Computed values

According to optB86b-vdW, a heterobilayer of MoS2 stacked on polar α-In2Se3 (√7×√7 on 2×2, 19° rotation, polar layer bearing the strain, dipole-toward-MoS2 state minus dipole-away-from-MoS2 state) (remark: not checked against measurements; sensitive to the choice of valence shells) has a change in energy of 1.15 meV/Å².